[r²SCAN] SnCdPb₃S₅ (#160), (112̄0) surface plane, t_film = 4.1 Å: ⟨dNN⟩ = 2.629 angstrom, z_max − z_min of the slab's atomic positions = 2.275 angstrom, shortest nearest-neighbor distance = 2.561 angstrom
[r²SCAN] Y2Ir3Ga (P63/mmc), (10-10) surface, 9.5 Å film: ⟨dNN⟩ = 2.673 angstrom, z_max − z_min of the slab's atomic positions = 8.119 angstrom, shortest nearest-neighbor distance = 2.523 angstrom
[HSE] V₂HfCaO₈ (#119), (100) surface plane, t_film = 7.0 Å: ⟨dNN⟩ = 1.781 angstrom, z_max − z_min of the slab's atomic positions = 6.262 angstrom, shortest nearest-neighbor distance = 1.611 angstrom
[r²SCAN] Ti₂WO₆ (#162), (101̄0) surface plane, t_film = 8.6 Å: ⟨dNN⟩ = 1.909 angstrom, z_max − z_min of the slab's atomic positions = 7.076 angstrom, shortest nearest-neighbor distance = 1.869 angstrom